First-principles data

At the DFT (PBEsol) level, MgBeSn2P4 (space group I-4) (remark: doubtful) shows a static dielectric constant of 13.0. At the PET-OMat-S (machine-learned potential) level, Al-site B (BAl) in ordered Ga0.5Al0.5Sb (space group #122) (on 1 of 10 sublattice sites) shows a substitution energy of 1.71 eV. At the r2SCAN meta-GGA level, the (100) surface of ZrPt7Ge2 (space group I4/mmm) (6.0 Å film) shows a work function of 4.95 eV. According to PET-OMAD-S (machine-learned potential), Sc5Ir4Pd (space group #123) has a bulk modulus of 150 GPa. At the v2-sregTM level, a (100)-oriented film of MoAl (around 8 angstroms thick, outermost aluminum swapped out for titanium) shows a density of states within about 0.2 eV of the Fermi level of 0.810 states/eV per atom. At the BLYP level, a (100) slab of Hf2Ga2Al (space group #43) (t_film = 9.3 Å) shows a work function of 3.43 eV. According to HSE06 hybrid DFT, Cu3PtZn (space group #15) has a calculated band gap of 0.00 eV. At the HSE06 hybrid DFT level, the (010) surface of In3Ga2PAs4 (space group Cm) (8.3 Å film) shows an ionization potential of 5.41 eV. At the HISS level, a (010) slab of CoCu3 (space group #12) (t_film = 4.9 Å) (remark: doubtful: it includes the strain energy of another functional's geometry) shows a surface energy of 1.23 J/m2. At the HSE06 hybrid DFT level, Si substituting for Mg in rock-salt MgSe (space group Fm-3m) (1 in 27) shows a calculated widest gap near the Fermi level of 2.192 eV and a calculated gap between filled and empty levels of 2.192 eV. As measured, undoped MgSe (zincblende, F-43m) has a band gap of 4.0 eV. According to HISS, a (001) slab of Pt5Ni7 (space group #12) (t_film = 16.4 Å) (remark: doubtful: the cells may be in different spin or electronic states, so their differences needn't come from the stated change) has a density of states within about 0.2 eV of the Fermi level of 0.261 states/eV per atom, a spin polarisation near the Fermi level of -22.76 % and a largest spin moment on one atom of 1.302 μB. At the r2SCAN meta-GGA level, a (10-10) slab of SrAu6Si (space group #166) (t_film = 5.8 Å) (remark: doubtful) shows a density of states within about 0.2 eV of the Fermi level of 0.363 states/eV per atom.